Calculated properties

Calculations on the O vacancy paired with the Zn vacancy (V_O–V_Zn) in InGaZnO4 (indium gallium zinc oxide) (P2/m, no. 10) (Ga and Zn ordered in rows, charge 0, on the O site with 2 Ga at 1.88 to 2.15 Å and 2 Zn at 1.97 Å, atom: Zn with 4 O at 1.92 to 2.13 Å, 2.2 Å from the defect) with DFT (r2SCAN) yield a ground-state Bader charge of Zn of 1.29 e and a Zn Bader charge variation ΔQ with respect to the perfect lattice of -0.04 e.